r2SCAN on rescaled PBEsol geometries run on Co (space group P6_3/mmc), cleavage along a (0001) plane doped with Ni at Co sites, 4.78 Ni atoms/nm² (1 per 4 primitive surface cells), charge-neutral supercell, cleaved between atomic layers 1.98 Å apart (remark: not checked against measurements) finished: relaxed work of separation (both faces together) = 4.39 J/m²